Calculated properties

When MnFeTe2 in P-3m1 (-0.5% (0001) biaxial strain) is calculated with PBEsol, the magnetic moment is 1.18 μB/atom.

We ran PBEsol on GeSiO4 in P6_3mc (remark: doubtful) and found that its V/N is 18.9 A^3/atom.

When InGa2P3 in R3 (external pressure of 1.5 GPa) is calculated with PBE, the unit cell dimension a is 6.859 angstrom, the cell parameter along the c axis is 19.59 angstrom, the crystal density is 4.335 g/cc, the nearest-neighbor distance averaged over all atoms is 2.397 angstrom, the shortest Ga–neighbor distance in the first coordination shell is 2.344 angstrom and the maximum first-shell bond length around gallium is 2.424 angstrom.

When InAlSb2 in R3m (+1.5% biaxial strain in the (0001) plane, other dimensions held) is calculated with PBEsol, the lowest zone-centre optic mode frequency (negative when imaginary) is 39.89 cm⁻¹.

When NiTa2 in Fm-3m is calculated with SevenNet-l3i5 (machine-learned potential), the formation energy per atom is 0.16 eV per atom.

We ran r2SCAN on Ag5PS4Cl2 in Amm2 (remark: doubtful: it includes the strain energy of another functional's geometry) and found that its formation energy per atom is -0.40 eV per atom.

We ran PET-OMAD-S (machine-learned potential) on MgZnO2 in P4/mmm (+2% strain along the [100] axis, no transverse cell relaxation) (remark: without LO-TO splitting) and found that its maximum zone-center phonon frequency (no LO-TO splitting) is 497 cm⁻¹.

When InAlPAs in R3m (+2% (0001) biaxial strain) is calculated with PET-OMat-S (machine-learned potential) (remark: without LO-TO splitting), the maximum zone-center phonon frequency (no LO-TO splitting) is 344 cm⁻¹.

We ran RPBE on Mg2GeSiO6 in R3 and found that its hole eff. mass (directional harmonic avg.) is 2.235 m0.

We ran LDA on a sheet of SbNbC2 and found that its hole eff. mass (directional harmonic avg.) is 0.666 m0.

When Sn3SiO8 in Cmmm (+3% biaxial strain in the (100) plane, other dimensions held) is calculated with rigid-ion Morse (force field), the E_strain is 31.99 meV per atom and the average in-plane stress (tensile positive) is 14.39 GPa.

When B20 RuGe in P213 (+2% biaxial strain in the (111) plane) is calculated with PBE, the V/N is 15.0 A^3/atom.

When TiGeSi in C2/c (under uniaxial strain of +1.5% in the [100] direction) is calculated with r2SCAN, the electronic density of states near the Fermi level (within about 0.2 eV) is 0.335 states/eV per atom.

We ran MACE-MPA-0 (machine-learned potential) on ZrHfH4 in C2/m (remark: doubtful: it relaxed to a cell whose proportions differ from the given one's by over 8%) and found that its bulk modulus K is 167 GPa.

We ran PBE on Zr2VIr3Si3 in Amm2 and found that its formation energy per atom is -0.94 eV per atom.

When Cs3LaBr6 in Fm-3m is calculated with MS2, the average electron effective mass is 0.48 m0.